First-principles data

We ran AM05 on Zr3Zn3N (space group Fd-3m) (remark: doubtful: it includes the strain energy of another functional's geometry) and found that its energy of formation is -0.81 eV per atom.

We ran PET-MAD-S 1.6 (machine-learned potential) on AlNb2Ta (space group #123) and found that its bulk modulus is 149 GPa.

We ran TPSS on a neutral antimony interstitial in Sb4Sn3 (space group #215) (28-site supercell, μ_Sb at the Sb-rich limit) (remark: doubtful: it includes the strain energy of another functional's geometry) and found that its defect formation energy is 1.11 eV.

When the Be2N2Sr (100) surface (space group #140) (11.2 Å thick film) is calculated with PBEsol, the ionization potential is 4.86 eV.